With r²SCAN, we obtain for Rb2LiUH6 in Fm-3m a largest local moment of 2.38 μB, a spontaneous magnetization of 0.00 T and an energy advantage of parallel spin alignment over the best alternative arrangement of -1 meV per magnetic atom. Calculations on MgAlPS in Pca21 with r²SCAN yield a ΔEf of -1.1 eV atom⁻¹.